DFT results

4H-SiC (P63mc), Si on C's site next to interstitial O, 4H polytype, charge -1, spin 1/2, on the hexagonal site of C, about Cs symmetry by DD-PBE0 on HSE06 geometries (remark: this charge is never the stable one) → net spin on all the C atoms 0.21 electrons, net spin on all the O atoms 0.14 electrons, net spin on all the Si atoms 0.65 electrons